Computed values

BeO [P42/mnm]
functional: GGA-PBEsol
formation energy: -2.8 eV per atom
experimental value: BeO (P63mc): formation enthalpy = -143.1 kcal/mol, or -3.103 eV/atom (298 K)

defect chalcopyrite CdGa2Te4 [I-4]
functional: PET-OMAD-S (machine-learned potential)
formation energy: -0.3 eV per atom

Ti2HfCN2 [I4mm]
functional: GGA-PBE
remark: doubtful: it includes the strain energy of another functional's geometry
formation energy: -1.5 eV per atom

CaSn2Ge2 [P-3m1]
functional: revPBE+D3(BJ)
formation energy: -0.3 eV per atom

Y2AsPO8 [I-4m2]
functional: GGA-PBEsol
formation energy: -2.8 eV per atom

TaRu2Al [P4/mmm]
functional: BLYP
remark: doubtful: it includes the strain energy of another functional's geometry
formation energy: -0.6 eV per atom

LuTl3 [Pm-3m]
functional: r2SCAN+rVV10
remark: doubtful: it includes the strain energy of another functional's geometry
formation energy: -0.2 eV per atom

NiAs-type PdTe
functional: GGA-PBE
formation energy: -0.4 eV per atom
experimental value: formation enthalpy = -9 kcal/mol (298 K)

CsK2La3S6 [C2/m]
functional: GGA-PBEsol
formation energy: -1.9 eV per atom

Nb4CN3 [P4/mmm]
functional: r2SCAN meta-GGA
formation energy: -1.0 eV per atom

WMo2 [P-3m1]
functional: PET-MAD-S 1.6 (machine-learned potential)
formation energy: 0.0 eV per atom

MgZn3Se4 [I-42m]
functional: r2SCAN meta-GGA
remark: doubtful: it includes the strain energy of another functional's geometry
formation energy: -1.0 eV per atom